Simulation summary

Calculations on an O atom (bonded to 1 In and 2 Ga; 3.71 Å from the defect) at interstitial H (charge -1; as a hydroxyl; nearest metals Zn at 2.5 Å, Ga at 2.5 Å, In at 2.6 Å, In at 2.7 Å and Zn at 3.0 Å) in amorphous InGaZnO4 of low density (5.24 g/cm³) with LAK on r²SCAN geometries (remark: such values missed their lab check; a learned potential made the glass; metals trap two of the electrons, and in HSE06 such forms are almost never as stable as charge +1; includes a lasting rearrangement of the glass) yield an electric quadrupole coupling constant C_Q of the O-17 nucleus of 5.11 MHz.